{"formula": "GeIn3Sr4", "sg": "Pmm2", "xc": "r2SCAN meta-GGA", "remark": "metallic, and in good metals electrons carry most of the heat", "bulk over shear modulus": 1.53, "longitudinal sound speed [km/s]": 3.60, "transverse sound speed [km/s]": 2.13, "mean sound speed [km/s]": 2.36, "Debye temperature [K]": 216, "minimum lattice thermal conductivity [W/(m K)]": 0.41}
{"formula": "BiCl2Zr", "sg": "P-1", "xc": "r2SCAN+rVV10 shifted to the HSE06 gap", "refractive index at long wavelengths": 3.52, "electronic permittivity": 12.4, "birefringence at long wavelengths": 1.809, "birefringence at 589 nm": 0.748, "onset of direct absorption at 1 per μm [eV]": 0.93, "computed onset above band gap [eV]": 0.15}
{"formula": "NaCr2ThO8", "sg": "I-4m2", "xc": "r2SCAN+U", "electron density of states mass [m_e]": 9.9, "effective density of conduction states at 300 K [per cm³]": 7.8e+20, "distance to the next conduction band of its spin [eV]": 0.06, "hole mass [m_e]": 9.0, "hole density of states mass [m_e]": 7.3, "effective density of valence states at 300 K [per cm³]": 4.9e+20}
{"formula": "Ca3Ge2Zn4", "sg": "C2/m", "xc": "r2SCAN meta-GGA", "unscreened plasma energy of free electrons [eV]": 3.79, "least unscreened plasma energy over polarisations [eV]": 3.05, "lowest plasmon [eV]": 13.07, "plasmonic quality −ε1/ε2 at 633 nm": 0.13, "sunlight absorbed by an opaque piece [%]": 45, "daylight through a 10 nm film [%]": 26}